m-ZrO2, substitutional boron on the oxygen site (B_O), 4e Wyckoff site with mixed coordination by zirconium (3) and oxygen (1), ⟨d⟩ = 2.21 Å over all neighbours
functional: G0W0@r²SCAN + r²SCAN relaxation energies
remark: a charge may not be stable; the host's gap may be too narrow; not converged with the cell's size; not checked against measurements
(-/0) charge transition level above the VBM: 4.39 eV

tantalum nitride (Ta3N5) (Cmcm, orthorhombic), molybdenum interstitial defect (Mo_i)
functional: HSE06
remark: a lower state may be missing; less sure for a partly filled d or f shell; an unsure finite-size correction; a charge may not be stable; this method missed its lab check
(5+/6+) charge transition level above the VBM: 0.63 eV
(5+/6+) charge transition level below the CBM: 1.65 eV